Calculated properties

r²SCAN+rVV10 run on adsorbate-free m-ZrO2(-111), reaction Zr(OCH3)4* + 4 H* (on O) → Zr vacancy holding 4 H + Zr(OCH3)4(g) at a top Zr atom (originally bonded to 6 O), periodic surface cell, 1.33 nm² in area (remark: not checked against measurements; a state may be metastable) finished: desorption energy of the etch product = 4.71 eV